{"compound": "planar-constrained hexagonal h-GaN with 50% of the cations replaced by Sc", "system": "lattice-matched in plane to wurtzite (0001), biaxially strained by -3%, one SQS supercell (Ga24Sc24N48)", "method": "r²SCAN+rVV10", "volume per cation [Å^3]": 22.74, "ratio of the c to the a lattice parameter": 1.486, "in-plane film stress, averaged over the two in-plane directions (tensile > 0) [GPa]": -33.2}
{"compound": "polar orthorhombic (Pca21) ZrO2 with La on 12.5% of the cation sites and compensating vacancies on 3.12% of the O sites, with the dopants filling adjacent cation planes in turn, normal to the polar phase's a axis", "system": "stress-free, Zr28La4O62 cell", "method": "r²SCAN+rVV10", "remark": "a more distorted form of the stress-free polar phase is lower", "volume per cation [Å^3]": 35.13, "mean polar shift of the anions from ideal fluorite positions [Å]": 0.225}
{"compound": "boron-doped wurtzite Al0.75Sc0.25N (2.08% of cation sites)", "system": "no applied stress, one quasirandom Al35Sc12BN48 supercell, lowest-energy route found for polarity inversion of 48 f.u., path unconstrained", "method": "r²SCAN+rVV10", "volume per cation at the transition state [Å^3]": 22.42, "c/a (TS)": 1.528, "theoretical band-gap energy (at the transition state) [eV]": 3.22}
{"compound": "rock salt GaN with Y on 4.17% of the cation sites", "system": "stress-free, one quasi-random Ga46Y2N48 cell", "method": "r²SCAN+rVV10", "volume per cation [Å^3]": 19.14}
{"compound": "Y-doped polar orthorhombic Hf0.5Zr0.5O2 (Pca2₁) with Y on 6.25% of cation sites and charge-compensating vacancies on 1.56% of O sites", "system": "lattice-matched to the polar phase's (111) plane under +1% biaxial strain, own minimum-energy orientation, cation disorder from a single Hf15Zr15Y2O63 SQS", "method": "r²SCAN+rVV10", "volume per cation [Å^3]": 34.25, "in-plane film stress, averaged over the two in-plane directions (tensile > 0) [GPa]": 3.6}
{"compound": "(Sr, Ti)-codoped w-GaN with Sr on 12.5% and Ti on 12.5% of cation sites", "system": "σ = 0, single SQS configuration, Ga36Sr6Ti6N48", "method": "r²SCAN+rVV10", "volume per cation [Å^3]": 24.79, "ratio of the c to the a lattice parameter": 1.601, "average internal cell parameter u, in units of c": 0.3812}
{"compound": "Ga-doped polar orthorhombic Hf0.5Zr0.5O2 (Pca2₁) with Ga on 6.25% of cation sites and charge-compensating vacancies on 1.56% of O sites", "system": "ε = +1% (biaxial), (001) film, Hf15Zr15Ga2O63 SQS supercell, uniform P reversal, oxygen moving across the cation planes via a Pbcm structure", "method": "r²SCAN+rVV10", "volume per cation at the transition state [Å^3]": 32.95, "theoretical band-gap energy (at the transition state) [eV]": 3.69}
{"compound": "Ba-doped polar orthorhombic ZrO2 (Pca2₁) with Ba on 3.12% of cation sites and charge-compensating vacancies on 1.56% of O sites", "system": "(111) film, +3% biaxial strain, one Zr31BaO63 SQS, lowest-barrier unconstrained switching path found, 32 f.u.", "method": "r²SCAN+rVV10", "volume per cation at the transition state [Å^3]": 35.09, "theoretical band-gap energy (at the transition state) [eV]": 4.20}
{"compound": "O-deficient orthorhombic Pca2_1 HfO2 with uncompensated vacancies on 1.56% of the O sites", "system": "(001) film at -2% biaxial strain, Hf32O63 cell, uniform polarization reversal with the polar and spacer layers swapping roles", "method": "r²SCAN+rVV10", "volume per cation at the transition state [Å^3]": 32.19, "theoretical band-gap energy (at the transition state) [eV]": 2.00}
{"compound": "B-doped Pbcn HfO2 (12.5 cat.% B) with compensating O vacancies on 3.12% of O sites", "system": "σ = 0, single SQS configuration, Hf28B4O62", "method": "r²SCAN+rVV10", "volume per cation [Å^3]": 35.66}
{"compound": "polar orthorhombic (Pca21) Hf0.5Zr0.5O2 with Ce on 6.25% of the cation sites", "system": "clamped to the polar phase's (001) plane at -3% biaxial strain, in its own lowest orientation, one quasi-random Hf15Zr15Ce2O64 cell", "method": "r²SCAN+rVV10", "volume per cation [Å^3]": 33.47, "in-plane film stress, averaged over the two in-plane directions (tensile > 0) [GPa]": -5.1}
{"compound": "zinc-blende-type Al0.75Sc0.25N alloyed with In at a cation fraction of 8.33%", "system": "σ = 0, single SQS configuration, Al32Sc12In4N48", "method": "r²SCAN+rVV10", "volume per cation [Å^3]": 23.37}
{"compound": "tetragonal (P42/nmc) ZrO2 with Al on 6.25% of the cation sites, Gd on 6.25% of the cation sites and compensating vacancies on 3.12% of the O sites", "system": "stress-free, one quasi-random Zr28Al2Gd2O62 cell", "method": "r²SCAN+rVV10", "volume per cation [Å^3]": 33.41}
{"compound": "non-polar orthorhombic (Pbcn) HfO2 with N on 9.38% of the anion sites and compensating vacancies on 4.69% of the O sites", "system": "relaxed lattice, Hf32O55N6 simulation cell", "method": "r²SCAN+rVV10", "volume per cation [Å^3]": 36.66}
{"compound": "P42/nmc tetragonal HfO2 containing 6.25% silicon on the metal sites", "system": "lattice-matched to the polar phase's (111) plane under +2% biaxial strain, own minimum-energy orientation, cation disorder from a single Hf30Si2O64 SQS", "method": "r²SCAN+rVV10", "remark": "the tetragonal cell is distorted, and is tetragonal only on average", "volume per cation [Å^3]": 33.32, "in-plane film stress, averaged over the two in-plane directions (tensile > 0) [GPa]": 1.6}
{"compound": "Ce-substituted ZrO2 (monoclinic, P21/c) with a Ce cation fraction of 6.25%", "system": "lattice-matched to the polar phase's (111) plane under +2% biaxial strain, own minimum-energy orientation, cation disorder from a single Zr30Ce2O64 SQS", "method": "r²SCAN+rVV10", "volume per cation [Å^3]": 34.42, "in-plane film stress, averaged over the two in-plane directions (tensile > 0) [GPa]": -1.4}
{"compound": "layered hexagonal (held flat) AlN with Sc on 33.3% of the cation sites, with the dopants confined to every second basal plane", "system": "stress-free, Al32Sc16N48 cell", "method": "r²SCAN+rVV10", "volume per cation [Å^3]": 21.92, "ratio of the c to the a lattice parameter": 1.245}
{"compound": "(Zn, Ti)-codoped w-AlN with Zn on 12.5% and Ti on 12.5% of cation sites", "system": "no applied stress, one quasirandom Al36Zn6Ti6N48 supercell, lowest-energy route found for polarity inversion of 48 f.u., path unconstrained", "method": "r²SCAN+rVV10", "volume per cation at the transition state [Å^3]": 21.90, "c/a (TS)": 1.595, "theoretical band-gap energy (at the transition state) [eV]": 1.43}
{"compound": "wurtzite GaN with Mg on 8.33% of the cation sites and O on 8.33% of the anion sites", "system": "stress-free, one quasi-random Ga44Mg4N44O4 cell, lowest unconstrained path found for polarization reversal in 48 formula units", "method": "r²SCAN+rVV10", "volume per cation at the transition state [Å^3]": 23.36, "c/a (TS)": 1.643, "theoretical band-gap energy (at the transition state) [eV]": 2.14}
{"compound": "orthorhombic Pca2₁ HfO2", "system": "(111) film at 0% in-plane biaxial strain, single-domain switching, cross-plane oxygen motion through Pbcm", "method": "r²SCAN+rVV10", "volume per cation at the transition state [Å^3]": 32.48, "theoretical band-gap energy (at the transition state) [eV]": 4.88}
{"compound": "lanthanum-doped wurtzite Ga0.75Sc0.25N (4.17% of cation sites)", "system": "σ = 0, single SQS configuration, Ga34Sc12La2N48", "method": "r²SCAN+rVV10", "volume per cation [Å^3]": 24.67, "ratio of the c to the a lattice parameter": 1.581, "average internal cell parameter u, in units of c": 0.3853}
{"compound": "polar orthorhombic (Pca21) Hf0.5Zr0.5O2 with Sc on 6.25% of the cation sites and compensating vacancies on 1.56% of the O sites", "system": "(111) film at +2% biaxial strain, one quasi-random Hf15Zr15Sc2O63 cell, uniform polarization reversal with the polar and spacer layers swapping roles", "method": "r²SCAN+rVV10", "volume per cation at the transition state [Å^3]": 33.96, "theoretical band-gap energy (at the transition state) [eV]": 4.21}
{"compound": "antipolar orthorhombic (Pbca) HfO2 with Al on 6.25% of the cation sites and compensating vacancies on 1.56% of the O sites", "system": "clamped to the polar phase's (001) plane at -3% biaxial strain, in its own lowest orientation, one quasi-random Hf30Al2O63 cell", "method": "r²SCAN+rVV10", "volume per cation [Å^3]": 32.12, "in-plane film stress, averaged over the two in-plane directions (tensile > 0) [GPa]": -3.3}
{"compound": "cation–anion codoped Pca2₁ ZrO2 (Ga on 3.12% of cation sites, F on 1.56% of anion sites)", "system": "no applied stress, Zr31GaO63F quasirandom supercell (one configuration), homogeneous reversal via polar-spacer layer interchange", "method": "r²SCAN+rVV10", "remark": "the band's highest image may be no saddle; another path to the same state is lower", "volume per cation at the transition state [Å^3]": 36.32, "theoretical band-gap energy (at the transition state) [eV]": 4.92}
{"compound": "polar orthorhombic (Pca21) HfO2 with Gd on 6.25% of the cation sites and compensating vacancies on 1.56% of the O sites", "system": "(001) film at +1% biaxial strain, one quasi-random Hf30Gd2O63 cell", "method": "r²SCAN+rVV10", "volume per cation [Å^3]": 34.03, "mean polar shift of the anions from ideal fluorite positions [Å]": 0.265, "in-plane film stress, averaged over the two in-plane directions (tensile > 0) [GPa]": 4.4}
{"compound": "polar orthorhombic (Pca21) HfO2 with Ce on 6.25% of the cation sites", "system": "σ = 0, single SQS configuration, Hf30Ce2O64", "method": "r²SCAN+rVV10", "volume per cation [Å^3]": 33.61, "mean polar shift of the anions from ideal fluorite positions [Å]": 0.280}
{"compound": "planar-constrained hexagonal h-Al0.75Sc0.25N with 16.7% of the cations replaced by La", "system": "σ = 0, single SQS configuration, Al28Sc12La8N48", "method": "r²SCAN+rVV10", "volume per cation [Å^3]": 24.86, "ratio of the c to the a lattice parameter": 1.273}
{"compound": "gadolinium-doped wurtzite Al0.75Sc0.25N (4.17% of cation sites)", "system": "no applied stress, one quasirandom Al34Sc12Gd2N48 supercell, lowest-energy route found for polarity inversion of 48 f.u., path unconstrained", "method": "r²SCAN+rVV10", "remark": "4f levels left out", "volume per cation at the transition state [Å^3]": 23.35, "c/a (TS)": 1.550, "theoretical band-gap energy (at the transition state) [eV]": 3.11}
{"compound": "Si:ZrO2 in the antipolar Pbca phase, 6.25 cation% Si", "system": "lattice-matched to the polar phase's (001) plane under 0% biaxial strain, own minimum-energy orientation, cation disorder from a single Zr30Si2O64 SQS", "method": "r²SCAN+rVV10", "volume per cation [Å^3]": 33.87, "in-plane film stress, averaged over the two in-plane directions (tensile > 0) [GPa]": 2.4}
{"compound": "planar-constrained hexagonal h-AlN with 8.33% of the cations replaced by Lu", "system": "σ = 0, single SQS configuration, Al44Lu4N48", "method": "r²SCAN+rVV10", "volume per cation [Å^3]": 20.35, "ratio of the c to the a lattice parameter": 1.261}
{"compound": "polar orthorhombic (Pca21) Hf0.5Zr0.5O2 with Pb on 3.12% of the cation sites and compensating vacancies on 1.56% of the O sites", "system": "stress-free, one quasi-random Zr16Hf15PbO63 cell, uniform polarization reversal through the tetragonal structure", "method": "r²SCAN+rVV10", "volume per cation at the transition state [Å^3]": 33.83, "theoretical band-gap energy (at the transition state) [eV]": 3.38}
{"compound": "P42/nmc tetragonal ZrO2 containing 6.25% germanium on the metal sites", "system": "lattice-matched to the polar phase's (111) plane under -2% biaxial strain, own minimum-energy orientation, cation disorder from a single Zr30Ge2O64 SQS", "method": "r²SCAN+rVV10", "volume per cation [Å^3]": 33.45, "in-plane film stress, averaged over the two in-plane directions (tensile > 0) [GPa]": -2.0}